Simulation summary

Crystal  Symmetry  Method  Magnetization M [μB/atom]
zinc telluride (ZnTe)  -  r2SCAN+rVV10  0.00
CoGa2Al6  P-62m  r2SCAN  0.00
trigonal tripotassium sodium diselenate  -  r2SCAN+rVV10  0.00
Ca3GaAs3  Pnma  r2SCAN  0.00